Calculated properties

Zr diffusion in the Ru bulk
functional: r2SCAN
remark: this method missed its lab check
migration barrier of the pair of substitutional Zr and a vacancy on Ru sites: 2.35 eV